{"compound": "tetragonal AlSiZr4", "space_group": "I422, No. 97", "method": "r²SCAN", "reflectivity for light of wavelength 450 nm [%]": 52, "reflectivity for light of wavelength 550 nm [%]": 50, "reflectivity for light of wavelength 633 nm [%]": 51, "reflectivity for light of wavelength 650 nm [%]": 51}